When GeO2 in I41/amd is calculated with LDA, the energy relative to the rutile structure is 92.31 meV/atom.
When rutile tin dioxide in P42/mnm (started as Pnnm) is calculated with rSCAN, the energy relative to the rutile structure is 0.000 meV/atom.